Calculated properties

Formula  Space group  Method  Bulk modulus B [GPa]  experiment
Sn3N4  I-43d, no. 220  GGA-PBEsol  76  Sn3N4 (γ, spinel, Fd-3m): bulk modulus 149 GPa (equation of state)